Ti2W3 (space group R-3m), +3% biaxial strain in the (0001) plane | DFT-PBEsol | frequency of the lowest Γ-point optical mode (negative values denote imaginary frequencies) 137.6 cm-1
A15 V3Pt (space group Pm-3n) | HISS | frequency of the lowest Γ-point optical mode (negative values denote imaginary frequencies) 47.86 cm-1
orthorhombic hafnium tin titanium oxide (Hf$_2$SnTiO$_8$) (space group No. 35) | DFT-PBEsol | frequency of the lowest Γ-point optical mode (negative values denote imaginary frequencies) 87.07 cm-1 | mean high-frequency relative permittivity 5.331 | zero-frequency electronic refractive index (directional average) 2.309
HfPtSSe3 (space group P3m1), at 3 GPa | r2SCAN+D3(BJ) | frequency of the lowest Γ-point optical mode (negative values denote imaginary frequencies) 33.69 cm-1